First-principles data

B3LYP-D4/C-PCM run on intermediate in the aqueous cleavage of the Si-N bond of Si(NHSiH3)3-NH2 (a cluster model of silicon nitride) by water, 3 further explicit waters, in pure water, associative path; at this point: adduct finished: r(Si–N_leaving) = 2.148 angstrom, d(Si–O) of the new bond = 1.688 angstrom, bond angle between the newly attached and departing groups = 86 °
PBE0-D3(BJ)/SMD//B3LYP-D4 run on aqueous cleavage of the Sb-O bond of Sb(OH)2-OSb(OH)2 (a cluster model of the native oxide of a III-V compound of Sb) by F⁻, 3 further explicit waters, etchant at 1 mol/L, associative path (remark: this method missed its lab check; no saddle was found, so a constrained structure stands in for it; in ωB97M-V/SMD it lies below a neighboring minimum, so is no barrier from that side) finished: ΔG‡ of TS4 (Sb–O bond scission) measured from the separated reactants at 25 °C = 49.5 kJ mol⁻¹
HSE06 on r2SCAN geometries run on amorphous InGaZnO_x (In/Ga/Zn molar ratio 1/3/2), O atom (bonded to 1 In, 1 Ga and 2 Zn at 1.86 to 2.22 Å), defect-free, quenched sample 7 (remark: such values missed their lab check; a learned potential made the glass) finished: ¹⁷O quadrupole coupling C_Q (eQV_zz/h) = -3.48 MHz
r²SCAN run on amorphous In-Ga-Zn oxide (In:Ga:Zn = 1:1:2), Ga atom (with a share of the trapped electrons; neighbours O at 1.85, 1.85 and 1.87 Å; nearest metal In at 2.56 Å; 2.82 Å from the defect) at interstitial H (charge -1; as a hydroxyl; nearest metals Ga at 2.5 Å, In at 2.7 Å, Ga at 2.8 Å, In at 3.0 Å and Zn at 3.1 Å) (remark: not checked against measurements; a learned potential made the glass; the structure isn't a minimum in HSE06; metals trap two of the electrons, and in HSE06 such forms are almost never as stable as charge +1; includes a lasting rearrangement of the glass; without the cell's charged background, about 0.2 eV higher per unit of positive charge; with the core hole its sign may differ) finished: Ga 1s XPS binding energy shift (initial-state approximation) referenced to the mean of all Ga sites in the defect-free film = 0.05 eV, initial-state Ga 1s core-level binding energy shift relative to the same atom in the defect-free structure = 0.39 eV
r2SCAN+rVV10 run on polar orthorhombic (Pca21) HfO2, (001) film at -3% biaxial strain finished: volume per cation site = 31.78 Å^3, average anion off-centering along the polar direction, relative to the fluorite sites = 0.307 angstrom, mean biaxial stress (tension positive) = -16.5 GPa
transition-state theory on r2SCAN+rVV10 run on amorphous SiO2 with 4.1 OH per nm², reaction [C2H3O2]* + MoF6 → F* + [C2H3O2]MoF5 at a full inhibitor layer of acetic acid (bound by AcOH + OH* → C2H3O2* + H2O; 3.4 per nm²), 1.45 nm² cell, gas at 10 Pa (remark: not checked against measurements; an unconfirmed saddle; one patch of a glass that a learned potential made; the slab has a lower form; with estimated vibrations) finished: Arrhenius activation energy referenced to the adsorbed state at 400 °C = 1.31 eV, log10 of the prefactor of the reaction from the adsorbed state in s⁻¹ at 400 °C = 13.2, log10 of the surface reaction rate constant relative to the adsorbed state, k in s⁻¹, T = 400 °C = 3.4, base-10 logarithm of the reverse rate coefficient in s⁻¹ at 400 °C = 1.9, log10 of the reactive uptake coefficient at 400 °C = -11.7
a collision-limit estimate on ωB97M(2)//PBE0-D3(BJ) run on gas-phase reaction [GaH2(SH)]2 → 2 GaH2(SH) (remark: not checked against measurements) finished: log10 of the upper limit to the high-pressure-limit rate constant (s⁻¹) at 200 °C = 5.4, log10 of the upper limit to the high-pressure-limit rate constant (s⁻¹) at 300 °C = 7.7, log10 of the upper limit to the high-pressure-limit rate constant (s⁻¹) at 400 °C = 9.3
LAK on r2SCAN geometries run on InGaZnO₄ quenched into the amorphous state at 270 K ps⁻¹, Ga atom (bonded to 4 O; 3.78 Å from the defect) at an O vacancy holding one H (charge +1; as H on metal; the missing O was bonded to 2 In and 1 Ga; nearest metals Ga at 1.9 Å, In at 2.1 Å, In at 2.5 Å, Ga at 3.5 Å and In at 3.5 Å) (remark: such values missed their lab check; a learned potential made the glass) finished: C_Q(⁷¹Ga) = 23.6 MHz
optB88-vdW//rev-vdW-DF2 run on adlayer of Me-amd on Al-terminated θ-CuAl2(001), 1.83 nm² cell, Me-amd: N,N'-dimethylacetamidinate (remark: not checked against measurements; the surface itself rearranges; a forced packing, past saturation) finished: integral formation energy per adsorbate at 4.4 nm⁻² coverage, vs. CH₄(g), NH₃(g) and H₂(g) = 3.37 eV
r²SCAN run on zinc-blende SiGe, complex of the Si vacancy and C on the Si site, an ordered alloy, net spin 0 μB at charge 0 and 1 μB at charge -1 (remark: the same atoms are lower as another defect; the spin is unsure; other motions may carry the capture; the carrier changes its orbital on the way; such barriers missed their lab check, and real ones can be far lower) finished: non-radiative hole-capture barrier by Marcus theory, starting from charge state -1 = 0.07 eV
r²SCAN run on cubic Au (space group Fm3̄m), Nb solute atom at an Au lattice site, coherent TB on (111), finished: niobium Bader net charge at the nearest site to the fault plane = 1.57 e, dNN(Nb), site closest to fault plane = 2.881 angstrom, QTAIM charge of Nb at a site remote from the fault = 1.56 e, distance between Nb and its closest neighboring atom, far from the fault = 2.88 angstrom, relaxation volume at a bulk-like site far from the fault plane = 0.3 Å^3
TASK on r2SCAN geometries run on 3C-SiC (space group F-43m) doped with 1.8×10²¹ cm⁻³ In occupying 3.7% of the C sites, periodic array of neutral dopants, at the undoped r2SCAN lattice, no spin-orbit coupling (remark: not checked against measurements) finished: calculated mean energy of the second-lowest majority-spin impurity band in the gap (above the valence band edge) = 2.02 eV, calculated bottom of the second-lowest majority-spin impurity band in the gap (above the valence band edge) = 1.63 eV, calculated top of the second-lowest majority-spin impurity band in the gap (above the valence band edge) = 2.41 eV, filling of the second-lowest majority-spin impurity band in the gap = 91 %, share on In of the second-lowest majority-spin impurity band in the gap = 31 %, projected weight on the indium dopant's neighbours of the second-lowest majority-spin impurity band in the band gap = 25 %
LDA on r2SCAN+rVV10 geometries run on orthorhombic (Pca2_1) Hf₀.₅Zr₀.₅O₂(001) ferroelectric capacitor with W(110) electrodes at zero bias, 6 cation planes thick, ordered alloy, bcc W strained to fit the film, abrupt single-domain model, polarization counted from cubic fluorite (remark: not checked against measurements; the film is so thin that its interfaces distort its middle) finished: through-thickness electric field in the film (positive along P, negative against it) = 1.7 MV/cm
r2SCAN+rVV10 run on tetragonal (P42/nmc) phase of HfO₂ doped with Ca on 3.12% of cation sites, with 1.56% of the O sites vacant for charge compensation, clamped to the polar phase's (001) plane at 0% biaxial strain, in its own lowest orientation, one quasi-random Hf31CaO63 cell finished: mean Ca charge state from Bader partitioning, positive for electron loss = 1.58 e, mean Hf charge state from Bader partitioning, positive for electron loss = 2.73 e, mean O charge state from Bader partitioning, positive for electron loss = -1.37 e
scalar-relativistic CCSD(T) run on C + Mo system (two neutral atoms in free space), lowest electronic state found, relative to the separate atoms (remark: not checked against measurements) finished: pair potential V(r) at r = 0.4 Å = 1003.9 eV, pair potential V(r) at r = 0.45 Å = 726.0 eV, pair potential V(r) at r = 0.5 Å = 538.6 eV, pair potential V(r) at r = 0.6 Å = 310.7 eV, pair potential V(r) at r = 0.7 Å = 181.4 eV, pair potential V(r) at r = 0.8 Å = 105.3 eV
transition-state theory on r2SCAN+rVV10 run on m-ZrO₂(1̄11) hydroxylated with 4.5 bridging OH nm⁻², HfCl4 adsorbed on a full inhibitor layer of ethanol (bound by EtOH + OH* → C2H5O* + H2O; 4.5 per nm²), 1.33 nm² cell, gas at 10 Pa (remark: not checked against measurements; with estimated vibrations) finished: base-10 logarithm of the equilibrium fractional coverage of the intact adsorbate at 250 °C, without reactions = -9.2
r²SCAN run on amorphous indium gallium zinc oxide (In:Ga:Zn = 10:1:1 in atomic ratio) with interstitial hydrogen, 177-atom sample no. 7, Fermi level at the conduction band minimum, against ½H2 (remark: a learned potential made the glass; not checked against measurements) finished: minimum formation energy among the sites for charge +1 = -1.59 eV, defect formation energy at the lowest-energy site (q = -1, only the hydride counted for q = -1) = 0.82 eV
DD-RSH-CAM run on wurtzite AlN (space group P6₃mc), Co interstitial defect finished: minimum Co–N interatomic distance in charge state +2 = 2.03 angstrom, minimum Co–N interatomic distance in charge state +1 = 2.09 angstrom, minimum Co–N interatomic distance in charge state -2 = 2.02 angstrom
LAK run on BaMg2Pb2 (space group P4/nmm), r2SCAN structure finished: product of bulk resistivity and electron mean free path for current along a, with constant mean free path = 20.8 ×10⁻¹⁶ Ω m², (ρ₀λ)_c, constant mean free path = 314 ×10⁻¹⁶ Ω m², ρ·λ (constant-MFP model, with ρ taken as 3/Tr σ) = 30.2 ×10⁻¹⁶ Ω m²
rev-vdW-DF2 run on reaction Rh(CH3C(O)CHC(CH2)O)(acac)2* → Rh(acac)2* + CH3C(O)CHC(CH2)O* on Rh(111) precovered with 15.9 Si per nm², 1.57 nm² cell, acac: acetylacetonate (remark: this method missed its lab check on clean surfaces' barriers; the saddle has no imaginary mode on a rigid slab; the saddle is mainly another motion than the bond's breaking; it binds differently on the clean surface; the clean surface's cell may differ in width) finished: TS energy shift, covered minus clean surface, gas-referenced = 0.11 eV
PBEsol run on monoclinic (P21/c) ZrO2 with V on 12.5% of the cation sites and N on 6.25% of the anion sites, stress-free, one quasi-random Zr28V4O60N4 cell (remark: not checked against measurements) finished: average ion-clamped dielectric constant ε∞ = 5.72
RPBE ΔSCF on r2SCAN+rVV10 geometries run on gaseous trifluoroacetylacetone (enol) (Htfac), O atom (bonded to C; accepting an H bond from O), isolated molecule finished: O 1s CEBE (vs. vacuum, calibrated to one measured line) = 537.88 eV, O 1s chemical shift referenced to the oxygen atom bonded to 2 H in the free H₂O molecule = -2.02 eV
r2SCAN-D4/SMD//B3LYP-D4 run on aqueous cleavage of the Si-N bond of Si(OH)3-NHSiH3 (a cluster model of silicon nitride) by H2O2 (keeping its O-O bond), 3 further explicit waters, etchant at 1 mol/L, an alternative to the lowest path found, associative path (remark: this method missed its lab check; ωB97M-V's Si-N barriers are far below those from measured etch rates) finished: Gibbs free energy barrier at 25 °C (largest rise from the reactants or any preceding minimum) = 80.9 kJ mol⁻¹
B2GP-PLYP-D3(BJ)//ωB97X-D3(BJ) run on neutral loss of CO on electron ionization of gas-phase Co(SiCl₃)(CO) (giving rearranged Co(SiCl₃)⁺ + 2e⁻) (remark: not checked against measurements; a ground state's spin is unsure) finished: 0 K thermochemical threshold energy = 9.88 eV